DFT results

Compound, System, Method, Remark, Transition-state energy (relative to the free gas and the empty glass) [eV], Activation barrier (from the molecule's lowest state beside the bond) [eV]
"amorphous SiO2 of ordinary density, built by bond switching", "reaction Si-O + HCl → Si-Cl + H-O of one molecule with one Si-O bond, at one 1.62 Å bond picked as typical, with the attacked Si bonded to 4 O, and the leaving O to 2 Si at an angle of 127° to the bond", PBE0-D3(BJ) on r²SCAN+rVV10 geometries, "barely checked against measurements; the glass is a bond-switching model; probably about 0.2 eV too low, to judge by coupled cluster on molecules; the highest of 2 saddles", 1.94, 2.23